{"formula": "CsPt3O6", "sg": "Cmcm", "case": "(312)-oriented surface", "xc": "r2SCAN", "surface energy per unit area [J/m²]": 0.35}
{"formula": "LiSb3O8", "sg": "Immm", "case": "(100)-oriented surface", "xc": "r2SCAN", "surface energy per unit area [J/m²]": 0.54}
{"formula": "Y3CuSiSe7", "sg": "P63", "case": "(10-10)-oriented surface", "xc": "r2SCAN", "surface energy per unit area [J/m²]": 0.56}
{"formula": "KTi8O8N4", "sg": "P-3m1", "case": "(0001)-oriented surface", "xc": "r2SCAN", "surface energy per unit area [J/m²]": 0.23}
{"formula": "Sc3Ru4Bi", "sg": "Im-3m", "case": "(211)-oriented surface", "xc": "r²SCAN+rVV10", "surface energy per unit area [J/m²]": 2.35}
{"formula": "ordered Sc0.25Ga0.75N", "sg": "Cm", "case": "(31-3)-oriented surface", "xc": "r2SCAN", "surface energy per unit area [J/m²]": 1.64}
{"formula": "Ba2MgS3", "sg": "Pnma", "case": "(110) surface", "xc": "r²SCAN+rVV10", "surface energy per unit area [J/m²]": 0.78}
{"formula": "CaCoSi2", "sg": "Cmcm", "case": "(131)-oriented surface, spin-unpolarized", "xc": "r2SCAN", "surface energy per unit area [J/m²]": 1.23}
{"formula": "Y3Ni8Ge8", "sg": "I4/mmm", "case": "(118)-oriented surface, spin-unpolarized", "xc": "r2SCAN", "surface energy per unit area [J/m²]": 1.24}
{"formula": "ThHf2ZrN4", "sg": "R-3m", "case": "(01-15)-oriented surface", "xc": "r2SCAN", "surface energy per unit area [J/m²]": 1.74}
{"formula": "Ca9Sc2O12", "sg": "Cmcm", "case": "(001)-oriented surface", "xc": "r2SCAN", "surface energy per unit area [J/m²]": 0.94}
{"formula": "CuHg2Ga", "sg": "I4/mcm", "case": "(100)-oriented surface", "xc": "r2SCAN", "surface energy per unit area [J/m²]": 0.41}
{"formula": "NaZrTi6N8", "sg": "Fm-3m", "case": "(100)-oriented surface", "xc": "r2SCAN", "surface energy per unit area [J/m²]": 1.10}
{"formula": "YPd4AgHg", "sg": "I-4m2", "case": "(110)-oriented surface", "xc": "r2SCAN", "surface energy per unit area [J/m²]": 1.14}
{"formula": "ZnSO4 (zinc(II) sulfate)", "sg": "Pnma", "case": "(110)-oriented surface", "xc": "r2SCAN", "surface energy per unit area [J/m²]": 0.53}
{"formula": "MgZn2SnPN5", "sg": "P21", "case": "(101)-oriented surface", "xc": "r²SCAN+rVV10", "remark": "may be polar", "surface energy per unit area [J/m²]": 1.78}